Relaxed structures from a DFT study of the aqueous cleavage of the Ga-N bond of Ga(OH)F(H2O)-NHGa(OH)2(H2O) (a cluster model of GaN) by HF; 3 further explicit waters

They can include metastable forms and fragments. Learned potentials proposed many of the starting structures.

The reactants' complex (2 F, 2 Ga, 15 H, 1 N and 8 O atoms, singlet), relaxed in B3LYP-D4 in a continuum of water:
28
pbc="F F F"
O -2.522 1.071 -0.021
Ga -0.729 1.178 -0.411
O -0.108 2.537 -1.489
O 0.271 1.279 1.224
N -0.243 -0.49 -1.325
Ga 0.305 -2.01 -0.236
O 2.07 -1.831 0.208
O -0.844 -2.088 1.283
F -0.071 -3.557 -1.114
F -0.355 -0.378 2.931
O 2.73 0.771 0.601
O -3.233 -1.462 0.462
O 2.557 2.09 -1.811
H -2.825 1.755 0.595
H -0.283 3.418 -1.126
H -0.001 0.609 1.968
H 1.265 1.131 1.044
H -1.042 -0.779 -1.902
H 2.382 -2.492 0.844
H -0.625 -1.377 2.03
H 2.766 1.181 -0.298
H 0.512 -0.28 -1.988
H -3.065 -0.49 0.317
H 2.591 -0.198 0.447
H -3.94 -1.513 1.123
H -1.808 -1.919 1.016
H 2.661 1.555 -2.612
H 1.586 2.291 -1.757

The products' complex (2 F, 2 Ga, 15 H, 1 N and 8 O atoms, singlet), relaxed in B3LYP-D4 in a continuum of water:
28
pbc="F F F"
O -1.138 -0.545 2.982
Ga -1.078 -0.743 1.159
O -2.142 -1.949 0.277
O 0.745 -1.073 0.652
N -1.511 1.05 0.45
Ga 0.932 0.584 -2.472
O 2.12 1.596 -1.494
O 0.979 -1.156 -1.868
F 1.238 0.701 -4.265
F -0.779 1.241 -2.274
O 2.235 1.035 1.096
O -1.393 -2.465 -2.277
O 0.462 1.756 3.203
H -0.828 -1.33 3.458
H -2.269 -2.772 0.774
H 1.366 -0.324 0.92
H -1.296 1.14 -0.561
H -0.968 1.765 0.947
H -2.502 1.278 0.58
H 0.864 -1.158 -0.38
H 0.161 -1.645 -2.134
H 2.238 1.327 0.138
H 3.163 0.901 1.342
H -1.719 -2.286 -1.356
H 2.121 2.529 -1.753
H -2.002 -1.983 -2.857
H -0.09 0.944 3.238
H 1.091 1.582 2.473

An intermediate (2 F, 2 Ga, 15 H, 1 N and 8 O atoms, singlet), relaxed in B3LYP-D4 in a continuum of water:
28
pbc="F F F"
O -1.335 1.545 0.342
Ga 0.441 1.715 -0.194
O 0.793 0.959 -1.876
O 1.087 3.439 -0.217
N 1.401 0.49 1.023
Ga 1.093 -1.429 0.753
O -0.416 -2.018 -0.311
O 2.159 -1.156 -1.054
F 0.06 -1.645 2.319
F 2.305 -2.724 1.167
O -2.619 -0.805 0.298
O -0.528 -1.182 -2.795
O -1.336 0.62 3.028
H -1.879 2.306 0.09
H 1.146 1.598 -2.513
H -0.408 -1.778 -1.293
H 0.874 3.915 0.6
H 1.159 0.729 1.99
H -1.3 -1.64 0.019
H 2.141 -1.911 -1.663
H 1.76 -0.379 -1.544
H 2.404 0.678 0.927
H -2.938 -0.938 1.204
H -2.204 0.103 0.302
H -0.144 -0.293 -2.575
H -1.457 -1.02 -3.019
H -1.384 1.046 2.146
H -0.874 -0.225 2.844

An intermediate (2 F, 2 Ga, 15 H, 1 N and 8 O atoms, singlet), relaxed in B3LYP-D4 in a continuum of water:
28
pbc="F F F"
O -1.195 1.219 1.868
Ga -0.976 -0.642 1.685
O -2.314 -1.645 2.456
O 0.69 -1.245 2.276
N -0.74 -0.735 -0.25
Ga 0.841 0.225 -1.084
O 0.931 1.679 0.432
O 2.132 -0.838 0.116
F 0.91 -1.06 -2.497
F 2.236 1.206 -1.85
O -2.275 2.347 -0.364
O -0.495 1.45 -2.096
O 2.313 -3.052 -1.457
H 0.147 1.687 1.061
H -3.192 -1.306 2.223
H 2.331 -1.717 -0.296
H -1.599 -0.421 -0.711
H -0.634 -1.715 -0.528
H 1.004 2.571 0.059
H 0.956 -0.903 3.141
H 1.701 -1.025 1.009
H -3.166 2.002 -0.526
H -1.991 1.955 0.502
H -0.042 2.201 -2.514
H -1.196 1.84 -1.486
H 3.161 -3.189 -1.905
H -1.348 1.539 2.769
H 1.808 -2.43 -2.034
